Relaxed structures from a DFT study of a Ga vacancy near the interface of SiO2 on GaN(1-100)

They can include metastable forms and reference structures, such as a clean host or a free molecule. Learned potentials proposed many of the starting structures, and made any amorphous part.

A periodic cell (Ga79H4N80O70Si35, charge +1, net moment 2 μB), relaxed in r2SCAN:
268
Lattice="12.7344 0 0 0 10.3688 0 -0.7418 0.9081 25.2844" pbc="T T T"
Ga 1.62 2.967 0.357
N 10.917 5.403 0.355
N 1.516 4.879 0.54
N 1.463 10.041 0.533
N 4.593 4.811 0.627
Ga 1.42 8.033 0.582
N 10.804 9.68 0.597
N 7.759 4.534 0.658
Ga 7.764 2.609 0.818
N 12.463 2.732 0.823
Ga 4.631 2.859 0.789
Ga 7.68 7.948 0.797
Ga 4.558 8.056 0.823
N 4.629 10.01 0.823
N 7.691 9.914 0.919
Ga 10.907 7.627 0.952
Ga 12.548 5.344 1.404
Ga 9.349 5.311 1.537
Ga 12.467 10.372 1.451
N 2.952 2.253 1.602
Ga 3.019 5.51 1.603
N 12.645 7.349 1.638
Ga 9.358 0.111 1.687
Ga 2.966 0.29 1.661
Ga 6.187 5.375 1.651
N 6.111 7.315 1.743
N 2.927 7.442 1.675
Ga 6.154 0.237 1.844
N 12.26 1.921 1.778
N 6.158 2.175 1.78
N 9.227 7.263 1.769
O 9.22 2.001 1.855
N 12.513 4.727 3.304
N 9.351 4.696 3.395
N 2.972 4.795 3.413
N 12.513 9.908 3.373
Ga 2.944 2.843 3.457
Ga 12.472 2.795 3.541
N 6.157 4.762 3.484
Ga 2.938 8.02 3.511
Ga 12.554 7.96 3.481
N 9.35 9.904 3.521
N 2.953 9.981 3.469
Ga 6.156 2.817 3.579
Ga 9.334 2.765 3.567
Ga 6.139 7.966 3.567
Ga 9.313 7.951 3.561
N 6.141 9.919 3.611
Ga 1.357 5.397 4.333
Ga 10.943 5.37 4.331
Ga 1.343 0.219 4.363
Ga 10.955 0.175 4.393
N 10.917 2.131 4.448
N 1.357 2.177 4.375
N 4.521 2.185 4.409
Ga 4.547 5.416 4.401
Ga 7.767 5.38 4.394
N 1.372 7.344 4.435
N 10.954 7.318 4.401
N 4.518 7.363 4.441
Ga 4.527 0.23 4.451
Ga 7.76 0.197 4.463
N 7.743 2.15 4.47
N 7.733 7.324 4.471
Ga 1.363 2.809 6.231
N 1.358 4.762 6.18
N 4.552 4.769 6.229
N 7.756 4.754 6.232
N 10.932 4.753 6.188
N 1.36 9.947 6.202
N 10.943 9.924 6.228
Ga 4.542 2.816 6.252
Ga 7.745 2.802 6.292
Ga 10.915 2.799 6.276
Ga 1.37 7.991 6.271
Ga 4.533 7.995 6.285
Ga 7.74 7.979 6.301
Ga 10.952 7.97 6.257
N 4.533 9.947 6.263
N 7.75 9.93 6.28
N 2.948 2.171 7.139
Ga 2.946 5.408 7.14
Ga 12.514 5.398 7.148
N 6.138 2.17 7.163
N 9.335 2.161 7.199
N 12.512 2.163 7.154
Ga 6.155 5.401 7.158
Ga 9.35 5.393 7.158
N -0.201 7.348 7.211
N 9.359 7.343 7.169
N 2.946 7.36 7.215
N 6.128 7.351 7.187
Ga 2.939 10.586 7.164
Ga 6.137 10.582 7.167
Ga 9.353 10.573 7.169
Ga 12.522 10.575 7.162
Ga -0.231 2.813 8.989
Ga 2.955 2.816 8.971
Ga 6.15 2.819 8.999
Ga 9.329 2.812 9.038
N -0.225 4.769 8.986
N 2.947 4.773 8.967
N 6.16 4.771 8.992
N 9.347 4.761 8.996
Ga 6.13 7.995 9.026
Ga 9.365 7.993 9.004
N -0.211 9.942 8.989
N 6.134 9.945 8.986
N 9.345 9.947 8.995
N 2.948 9.95 8.989
Ga -0.184 7.994 9.069
Ga 2.949 8.005 9.073
N 1.363 2.159 9.861
N 4.554 2.166 9.87
N 10.925 2.18 9.942
Ga 1.365 5.436 9.913
Ga 4.547 5.422 9.882
Ga 7.759 5.387 9.94
N 7.756 7.339 9.867
Ga 1.372 10.563 9.94
Ga 4.541 10.575 9.916
Ga 7.727 10.605 9.881
Ga 10.939 10.59 9.913
N 7.726 2.192 9.957
Ga 10.926 5.393 9.951
N 10.949 7.346 9.955
N 4.54 7.372 9.994
N 1.394 7.38 10.086
Ga 1.368 2.857 11.642
Ga 4.542 2.833 11.672
N 1.356 4.82 11.721
N 4.55 4.79 11.683
Ga 7.767 8.022 11.653
N 4.524 9.945 11.734
N 10.942 9.94 11.724
N 7.714 9.966 11.677
Ga 7.702 2.82 11.824
Ga 10.931 2.836 11.783
N 7.778 4.762 11.798
N 10.903 4.782 11.798
Ga 10.956 7.993 11.778
N 1.379 9.919 11.759
Ga 4.568 8.011 11.861
Ga 1.409 8.001 12.027
N 2.94 2.214 12.524
N -0.176 2.136 12.614
N 9.329 2.135 12.646
N 6.246 7.324 12.62
N 9.319 7.415 12.65
Ga 9.319 10.57 12.597
N 6.08 2.129 12.73
Ga 2.976 5.402 12.672
Ga 6.138 5.37 12.655
Ga -0.209 10.539 12.69
Ga 6.127 10.536 12.672
Ga 2.951 10.604 12.724
Ga -0.22 5.361 12.754
Ga 9.339 5.437 12.797
N -0.245 7.316 12.913
N 3.097 7.362 13.123
H 9.361 2.404 13.632
Si 0.021 2.752 14.246
Si 2.878 2.847 14.171
O 2.866 4.436 14.172
O 5.96 4.407 14.183
O 6.1 9.533 14.197
O 9.162 9.765 14.194
H 2.866 10.263 14.198
Si 5.738 2.833 14.334
O -0.187 4.337 14.254
Si 6.377 7.959 14.268
Si 9.222 8.17 14.262
O -0.234 9.622 14.27
Si 12.154 8.079 14.517
O 9.496 5.072 14.574
O 1.489 2.273 14.778
O 4.258 2.335 14.826
Si 3.636 7.497 14.905
O 7.834 7.588 14.899
O 10.613 7.749 14.948
O 5.211 7.083 14.966
O 11.606 1.955 15.064
O 6.665 2.18 15.45
O 3.695 8.942 15.694
O 0.192 7.411 15.76
O 2.858 6.471 15.876
Si 9.364 4.792 16.15
O 7.886 4.237 16.469
Si 11.377 2.389 16.601
O 10.395 3.64 16.626
Si 7.292 2.792 16.8
O 8.349 1.636 17.102
O 0.077 2.821 17.193
O 9.598 5.976 17.227
Si 3.908 9.221 17.294
Si 0.132 7.644 17.374
O 10.831 1.17 17.514
Si 2.8 6.468 17.507
O 0.456 9.219 17.566
O 2.829 10.374 17.669
O 1.255 6.631 17.965
O 3.613 7.783 17.994
O 5.303 9.667 18.019
O 6.351 3.002 18.078
Si 9.383 1.249 18.236
O 3.482 5.175 18.193
O 11.495 7.387 18.166
Si 1.459 10.078 18.481
Si 10.12 6.66 18.584
Si 0.459 2.609 18.745
O 8.963 10.205 18.813
O 0.8 1.061 19.028
O 1.696 3.529 19.063
O 8.96 7.661 19.091
Si 3.153 4.064 19.331
O 9.404 2.418 19.375
O 4.188 2.838 19.357
Si 5.769 2.594 19.513
Si 5.632 9.886 19.618
O 11.981 3.142 19.661
O 1.831 9.126 19.718
Si 8.553 9.03 19.812
O 6.055 1.055 19.86
O 10.42 5.744 19.914
O 6.949 9.033 20.078
Si 10.663 2.593 20.389
O 4.322 9.582 20.551
O 6.418 3.452 20.735
O 11.044 1.064 20.776
O 3.17 4.661 20.826
O 3.332 7.226 20.835
Si 2.928 8.774 20.826
O 8.181 5.383 21.205
O 9.475 9.262 21.154
Si 9.798 5.254 21.327
O 5.497 5.842 21.306
O 10.237 3.687 21.523
Si 3.882 5.902 21.525
Si 6.713 4.796 21.565
Si 10.805 10.088 21.611
O 12.062 9.049 21.696
O 2.07 9.018 22.182
O 10.342 6.12 22.659
Si 0.577 9.258 22.746
O 3.417 5.832 23.094
O 10.563 10.734 23.091
O 0.377 10.852 23.054
O 6.738 4.604 23.197
O 8.171 6.703 23.847
O 8.12 10.515 23.814
O 2.701 11.207 23.817
O 5.479 11.052 23.886
Si 9.762 6.796 24.025
O 5.599 6.758 24.118
O 0.381 8.418 24.13
Si 1.166 1.266 24.186
O 0.955 2.848 24.172
Si 6.892 5.831 24.23
O 9.943 8.497 24.24
Si 9.635 10.171 24.222
Si 4.014 6.609 24.367
Si 6.944 0.998 24.537
Si 4.084 1.279 24.494
O 4.171 2.877 24.529
O 3.459 8.091 24.548
O 7.358 2.536 24.619
H 6.907 8.569 24.6
H 0.79 6.266 24.918

A periodic cell (Ga79H4N80O70Si35, charge +2, net moment 1 μB), relaxed in r2SCAN:
268
Lattice="12.7344 0 0 0 10.3688 0 -0.7418 0.9081 25.2844" pbc="T T T"
N 10.919 5.468 0.36
N 1.503 10 0.544
Ga 1.472 2.768 0.629
N 4.552 4.8 0.64
Ga 1.428 8.012 0.561
N 10.85 9.698 0.578
N 7.755 4.539 0.684
N 1.397 4.695 0.652
Ga 4.593 2.863 0.811
Ga 7.636 7.915 0.75
Ga 4.54 8.025 0.812
N 4.642 9.987 0.798
Ga 7.746 2.645 0.944
Ga 10.925 7.606 0.91
N 7.67 9.897 0.923
N 11.363 2.641 0.99
Ga 12.53 0.073 1.406
Ga 9.342 5.35 1.532
Ga 12.524 5.409 1.469
N 12.511 2.092 1.593
Ga 2.964 5.452 1.61
N 12.649 7.373 1.637
Ga 2.999 0.236 1.681
N 2.982 2.189 1.675
Ga 6.151 5.37 1.662
N 6.099 7.305 1.738
N 9.22 7.319 1.742
N 2.912 7.391 1.667
Ga 9.36 10.198 1.677
N 6.136 2.158 1.82
Ga 6.134 0.22 1.857
N 12.5 4.755 3.326
N 12.516 9.958 3.327
N 9.342 4.736 3.385
N 2.958 4.778 3.431
Ga 2.955 2.827 3.509
Ga 9.308 2.808 3.526
Ga 12.505 2.813 3.459
N 6.141 4.756 3.491
Ga 2.931 7.993 3.51
Ga 12.555 7.998 3.469
N 9.349 9.917 3.526
N 2.96 9.95 3.481
Ga 6.131 2.817 3.613
Ga 9.306 7.926 3.573
Ga 6.127 7.958 3.568
N 6.136 9.91 3.616
N 10.914 2.158 4.346
Ga 10.946 5.387 4.346
Ga 1.349 0.223 4.364
Ga 10.97 0.203 4.375
N 1.343 2.177 4.369
N 4.523 2.168 4.444
N 7.751 2.152 4.446
Ga 1.348 5.405 4.354
Ga 4.532 5.411 4.416
Ga 7.745 5.386 4.403
N 10.956 7.341 4.387
N 1.357 7.353 4.431
N 4.513 7.353 4.441
Ga 4.522 0.214 4.472
Ga 7.745 0.199 4.469
N 7.724 7.328 4.468
Ga 1.353 2.812 6.23
Ga 10.914 2.81 6.237
N 1.351 4.765 6.185
N 4.547 4.766 6.237
N 7.752 4.756 6.228
N 10.925 4.76 6.18
N 10.943 9.942 6.199
N 1.355 9.951 6.194
Ga 4.538 2.815 6.281
Ga 7.751 2.81 6.298
Ga 1.366 7.995 6.275
Ga 4.527 7.99 6.294
Ga 7.734 7.983 6.309
Ga 10.951 7.985 6.257
N 4.532 9.94 6.274
N 7.75 9.934 6.273
N 2.936 2.17 7.14
N 12.496 2.168 7.129
N 6.147 2.169 7.158
N 9.345 2.166 7.171
Ga 2.939 5.408 7.151
Ga 6.149 5.402 7.167
Ga 9.347 5.4 7.162
Ga 12.508 5.404 7.154
N -0.209 7.355 7.203
N 2.939 7.359 7.213
N 6.126 7.351 7.184
N 9.358 7.35 7.159
Ga 2.934 10.586 7.172
Ga 6.135 10.581 7.176
Ga 9.355 10.579 7.164
Ga 12.519 10.581 7.159
Ga -0.24 2.815 8.981
Ga 2.948 2.816 8.978
Ga 6.152 2.819 9.006
Ga 9.332 2.815 9.031
N -0.231 4.77 8.98
N 2.942 4.771 8.969
N 6.158 4.77 8.992
N 9.343 4.763 8.989
Ga 6.127 7.994 9.033
Ga 9.364 7.995 9.006
N -0.216 9.945 8.979
N 2.943 9.949 8.988
N 6.134 9.944 8.985
N 9.345 9.95 8.982
Ga -0.187 7.997 9.072
Ga 2.944 8.005 9.08
N 1.352 2.158 9.852
N 4.552 2.165 9.863
N 7.731 2.192 9.948
N 10.922 2.181 9.932
Ga 1.359 5.436 9.917
Ga 4.543 5.421 9.888
Ga 7.758 5.387 9.944
N 7.756 7.339 9.862
Ga 1.366 10.563 9.941
Ga 4.538 10.574 9.919
Ga 7.729 10.606 9.882
Ga 10.937 10.591 9.913
Ga 10.922 5.395 9.954
N 10.946 7.348 9.951
N 4.537 7.371 9.991
N 1.388 7.38 10.082
Ga 1.362 2.856 11.64
Ga 4.54 2.831 11.672
N 1.352 4.818 11.719
N 4.548 4.787 11.683
Ga 7.767 8.021 11.655
N 4.522 9.944 11.731
N 10.94 9.939 11.718
N 7.714 9.965 11.672
Ga 7.702 2.819 11.825
Ga 10.929 2.836 11.781
N 7.777 4.761 11.796
N 10.901 4.782 11.794
Ga 10.955 7.992 11.781
N 1.375 9.918 11.755
Ga 4.565 8.01 11.865
Ga 1.407 8.001 12.034
N 2.935 2.212 12.515
N -0.181 2.135 12.608
N 9.328 2.134 12.641
N 6.244 7.322 12.616
N 9.318 7.414 12.648
Ga 9.319 10.569 12.598
N 6.079 2.128 12.724
Ga 2.973 5.4 12.675
Ga 6.136 5.369 12.657
Ga -0.213 10.539 12.69
Ga 6.126 10.535 12.672
Ga 2.948 10.602 12.724
Ga -0.223 5.361 12.756
Ga 9.338 5.437 12.799
N -0.248 7.315 12.912
N 3.093 7.362 13.12
H 9.362 2.403 13.627
Si 0.017 2.749 14.244
Si 2.874 2.843 14.166
O 2.862 4.431 14.17
O 5.958 4.402 14.181
O 6.098 9.53 14.193
O 9.16 9.763 14.192
H 2.864 10.255 14.195
Si 5.736 2.829 14.332
O -0.189 4.334 14.251
Si 6.375 7.957 14.266
Si 9.22 8.168 14.263
O -0.238 9.621 14.266
Si 12.152 8.079 14.52
O 9.503 5.067 14.57
O 1.485 2.265 14.768
O 4.255 2.327 14.816
Si 3.633 7.497 14.907
O 7.832 7.584 14.895
O 10.611 7.746 14.947
O 5.207 7.08 14.959
O 11.6 1.954 15.057
O 6.661 2.173 15.446
O 3.697 8.941 15.696
O 0.193 7.414 15.761
O 2.854 6.47 15.873
Si 9.368 4.787 16.147
O 7.89 4.229 16.459
Si 11.379 2.386 16.598
O 10.403 3.642 16.629
Si 7.295 2.786 16.793
O 8.351 1.629 17.092
O 0.086 2.809 17.183
O 9.593 5.975 17.223
Si 3.909 9.216 17.297
Si 0.134 7.641 17.377
O 10.834 1.169 17.513
Si 2.799 6.463 17.504
O 0.459 9.214 17.576
O 2.833 10.37 17.678
O 1.255 6.624 17.965
O 3.611 7.778 17.997
O 5.306 9.658 18.023
O 6.36 3 18.075
Si 9.384 1.247 18.228
O 3.487 5.171 18.184
O 11.495 7.383 18.167
Si 1.462 10.076 18.489
Si 10.119 6.658 18.577
Si 0.463 2.607 18.737
O 8.965 10.206 18.814
O 0.804 1.061 19.034
O 1.697 3.53 19.062
O 8.961 7.658 19.093
O 4.188 2.827 19.344
Si 3.158 4.056 19.317
O 9.4 2.42 19.368
Si 5.769 2.585 19.503
O 11.981 3.15 19.646
Si 5.638 9.881 19.618
O 1.834 9.127 19.731
Si 8.555 9.028 19.807
O 6.06 1.051 19.859
O 10.414 5.741 19.911
O 6.954 9.031 20.087
Si 10.666 2.598 20.371
O 4.332 9.578 20.561
O 6.409 3.446 20.734
O 11.055 1.066 20.751
O 3.186 4.652 20.815
Si 2.936 8.778 20.832
O 3.333 7.226 20.859
O 8.177 5.377 21.221
O 9.483 9.262 21.152
Si 9.796 5.245 21.317
O 5.503 5.839 21.345
O 10.24 3.683 21.517
Si 3.882 5.892 21.525
Si 6.713 4.78 21.568
Si 10.818 10.091 21.581
O 12.079 9.059 21.684
O 2.087 9.04 22.197
O 10.332 6.121 22.66
Si 0.586 9.261 22.741
O 3.409 5.801 23.096
O 10.583 10.75 23.064
O 0.382 10.851 23.075
O 6.753 4.558 23.208
O 2.697 0.946 23.808
O 8.138 10.585 23.829
O 8.156 6.694 23.876
O 5.519 11.158 23.887
Si 9.749 6.812 24.006
O 0.367 8.408 24.118
Si 1.145 1.276 24.211
Si 6.89 5.789 24.234
O 5.59 6.709 24.16
O 9.913 8.523 24.216
Si 9.655 10.202 24.19
O 0.794 2.834 24.328
Si 3.995 6.58 24.365
Si 4.093 1.321 24.492
O 3.462 8.073 24.532
H 6.867 8.61 24.54
Si 6.973 1.056 24.568
O 4.204 2.916 24.561
O 7.469 2.57 24.797
H 0.676 5.936 24.967
O 10.382 3.162 25.163

A periodic cell (Ga79H4N80O70Si35, net moment 1 μB), relaxed in r2SCAN:
268
Lattice="12.7344 0 0 0 10.3688 0 -0.7418 0.9081 25.2844" pbc="T T T"
N 10.9 5.51 0.336
O 10.61 2.004 0.577
N 4.562 4.785 0.647
Ga 1.41 7.994 0.597
N 10.853 9.61 0.59
N 1.497 9.977 0.571
Ga 1.464 2.737 0.683
N 7.768 4.502 0.7
N 1.405 4.673 0.664
Ga 4.649 2.836 0.824
Ga 4.561 8.012 0.822
Ga 7.689 7.961 0.784
N 4.653 9.972 0.822
Ga 10.916 7.615 0.925
N 7.726 9.924 0.944
Ga 7.965 2.576 1.12
N 11.447 2.78 1.157
Ga 12.487 0.095 1.41
Ga 12.484 5.328 1.443
Ga 9.336 5.338 1.537
Ga 9.432 0.194 1.639
N 12.609 2.05 1.637
Ga 2.967 5.429 1.608
N 12.648 7.316 1.649
Ga 3.007 0.228 1.691
N 3.019 2.176 1.688
Ga 6.19 5.348 1.653
N 6.123 7.296 1.737
N 2.925 7.372 1.67
N 6.162 2.16 1.823
N 9.223 7.28 1.757
Ga 6.171 0.234 1.853
N 12.509 4.735 3.34
N 12.522 9.922 3.346
Ga 9.271 2.729 3.353
N 9.349 4.715 3.394
N 2.967 4.764 3.441
Ga 2.968 2.809 3.507
Ga 12.511 2.787 3.462
N 6.153 4.75 3.498
Ga 2.939 7.978 3.506
Ga 9.315 7.97 3.533
Ga 12.554 7.971 3.462
N 2.967 9.934 3.495
N 9.362 9.931 3.489
Ga 6.15 2.798 3.607
Ga 6.145 7.951 3.557
N 6.148 9.9 3.619
N 10.899 2.148 4.331
Ga 1.347 5.389 4.339
Ga 10.932 5.367 4.323
Ga 1.346 0.207 4.353
Ga 7.772 0.206 4.446
Ga 10.964 0.196 4.357
N 1.361 2.161 4.394
Ga 4.549 5.399 4.402
Ga 7.777 5.375 4.383
N 1.367 7.337 4.437
N 4.525 7.344 4.444
N 10.952 7.329 4.389
Ga 4.539 0.207 4.46
N 7.748 2.149 4.482
N 4.531 2.16 4.46
N 7.742 7.326 4.465
Ga 1.358 2.803 6.224
Ga 10.903 2.797 6.185
N 1.358 4.758 6.192
N 4.553 4.762 6.242
N 7.757 4.757 6.234
N 10.929 4.752 6.184
Ga 10.952 7.977 6.232
N 1.361 9.942 6.203
N 10.945 9.934 6.205
Ga 4.548 2.809 6.274
Ga 7.757 2.804 6.275
Ga 1.37 7.987 6.262
Ga 4.536 7.986 6.279
Ga 7.744 7.979 6.285
N 4.54 9.936 6.277
N 7.757 9.929 6.272
N 12.491 2.167 7.126
Ga 2.945 5.404 7.137
Ga 9.353 5.394 7.145
Ga 12.508 5.395 7.135
Ga 9.359 10.578 7.147
Ga 12.518 10.58 7.141
N 2.943 2.167 7.151
N 6.152 2.168 7.175
N 9.351 2.164 7.178
Ga 6.159 5.399 7.151
N -0.205 7.349 7.204
N 6.134 7.349 7.185
N 9.364 7.346 7.162
N 2.946 7.356 7.216
Ga 2.94 10.582 7.157
Ga 6.148 10.582 7.159
Ga -0.241 2.814 8.959
Ga 2.952 2.817 8.968
Ga 6.156 2.821 8.995
Ga 9.338 2.815 9.011
N -0.227 4.771 8.982
N 2.947 4.773 8.972
N 6.162 4.773 8.995
N 9.348 4.765 8.991
Ga 6.133 7.997 9.015
Ga 9.367 7.997 8.987
N -0.212 9.946 8.978
N 6.139 9.946 8.985
N 2.948 9.95 8.989
N 9.348 9.952 8.983
Ga -0.186 7.997 9.052
Ga 2.949 8.006 9.064
N 1.352 2.162 9.851
N 4.555 2.168 9.868
N 10.926 2.183 9.934
Ga 1.361 5.437 9.903
Ga 4.548 5.425 9.875
Ga 7.763 5.39 9.929
Ga 10.925 5.397 9.939
N 7.76 7.343 9.862
N 10.949 7.35 9.949
Ga 1.369 10.567 9.925
Ga 4.543 10.578 9.905
Ga 7.733 10.609 9.868
Ga 10.939 10.594 9.898
N 7.736 2.196 9.95
N 4.541 7.375 9.99
N 1.392 7.383 10.081
Ga 1.364 2.862 11.628
Ga 7.769 8.027 11.642
Ga 4.541 2.838 11.661
N 1.355 4.825 11.716
N 4.55 4.795 11.68
N 10.942 9.945 11.715
N 4.524 9.95 11.728
N 7.716 9.971 11.67
Ga 7.707 2.825 11.809
Ga 10.931 2.84 11.767
N 7.78 4.767 11.793
N 10.903 4.788 11.793
Ga 4.568 8.016 11.85
Ga 10.956 7.998 11.765
N 1.378 9.925 11.751
Ga 1.407 8.005 12.011
N 2.937 2.22 12.514
N -0.177 2.142 12.608
N 9.331 2.14 12.639
Ga 6.139 5.375 12.645
N 6.247 7.33 12.615
N 9.32 7.421 12.644
Ga 9.321 10.576 12.586
N 6.081 2.136 12.719
Ga -0.221 5.366 12.745
Ga 2.975 5.407 12.664
Ga -0.21 10.544 12.678
Ga 6.129 10.542 12.66
Ga 2.95 10.608 12.712
Ga 9.339 5.442 12.788
N -0.245 7.322 12.908
N 3.098 7.368 13.117
H 9.365 2.41 13.624
Si 0.02 2.758 14.238
Si 2.878 2.852 14.16
O -0.188 4.343 14.249
O 2.867 4.441 14.166
O 5.96 4.413 14.177
O 6.102 9.541 14.19
O 9.165 9.772 14.187
H 2.864 10.273 14.187
Si 5.74 2.839 14.319
Si 6.377 7.967 14.259
Si 9.223 8.176 14.253
O -0.239 9.631 14.262
Si 12.153 8.088 14.507
O 9.49 5.077 14.567
O 1.489 2.28 14.771
O 4.26 2.341 14.815
Si 3.634 7.504 14.895
O 7.834 7.597 14.893
O 10.612 7.755 14.943
O 5.211 7.094 14.961
O 11.606 1.963 15.058
O 6.674 2.184 15.429
O 3.691 8.947 15.689
O 0.192 7.426 15.755
O 2.855 6.478 15.864
Si 9.361 4.798 16.143
O 7.884 4.242 16.467
Si 11.375 2.396 16.595
O 10.396 3.649 16.619
Si 7.286 2.796 16.786
O 8.346 1.646 17.094
O 0.077 2.822 17.188
O 9.593 5.985 17.217
Si 3.904 9.222 17.29
Si 0.128 7.653 17.369
O 10.826 1.178 17.505
Si 2.795 6.47 17.495
O 0.452 9.226 17.571
O 2.826 10.375 17.666
O 6.322 2.998 18.046
O 1.25 6.635 17.954
O 3.609 7.782 17.987
O 5.299 9.665 18.015
Si 9.379 1.257 18.23
O 3.474 5.174 18.174
O 11.49 7.392 18.156
Si 1.459 10.081 18.488
Si 10.113 6.666 18.578
Si 0.454 2.615 18.743
O 8.954 10.212 18.796
O 0.805 1.069 19.027
O 1.685 3.543 19.06
O 8.954 7.671 19.077
O 4.171 2.839 19.342
Si 3.146 4.072 19.323
O 9.397 2.426 19.366
Si 5.755 2.6 19.493
O 11.971 3.15 19.649
Si 5.629 9.891 19.614
O 1.836 9.127 19.718
O 6.048 1.063 19.839
Si 8.553 9.04 19.805
O 10.411 5.749 19.902
O 6.949 9.043 20.072
Si 10.656 2.601 20.386
O 4.32 9.59 20.548
O 6.409 3.467 20.698
O 11.043 1.07 20.756
O 3.168 4.676 20.811
Si 2.925 8.785 20.841
O 3.331 7.237 20.852
O 9.482 9.273 21.136
O 8.168 5.385 21.179
Si 9.784 5.266 21.321
O 5.492 5.845 21.309
O 10.229 3.698 21.511
Si 3.879 5.906 21.536
Si 6.707 4.794 21.561
Si 10.807 10.102 21.612
O 12.07 9.071 21.694
O 2.067 9.047 22.187
O 10.318 6.143 22.637
Si 0.572 9.268 22.768
O 3.408 5.813 23.095
O 10.556 10.763 23.074
O 0.369 10.855 23.093
O 6.738 4.547 23.174
O 2.684 0.884 23.831
O 8.139 6.637 23.842
O 8.132 10.636 23.83
O 5.498 11.114 23.902
Si 9.72 6.832 23.998
O 0.373 8.405 24.129
O 9.867 8.523 24.144
O 5.598 6.665 24.156
Si 9.632 10.197 24.215
Si 1.143 1.255 24.252
Si 6.891 5.73 24.266
O 0.802 2.813 24.358
Si 4.008 6.565 24.386
Si 4.08 1.292 24.51
O 4.137 2.888 24.546
O 3.484 8.063 24.534
Si 6.949 1.081 24.589
H 6.89 8.595 24.578
O 7.307 2.619 24.784
H 0.689 5.899 24.976
